First-principles data

r2SCAN gives Sc2Ga (space group P6_3/mmc) an ε″ (interband, 0.5 eV) of 20, an ε″ (interband, 0.75 eV) of 15, an ε″ (interband, 1 eV) of 23, an ε″ (interband, 1.25 eV) of 32, an ε″ (interband, 1.5 eV) of 25 and an ε″ (interband, 2 eV) of 16.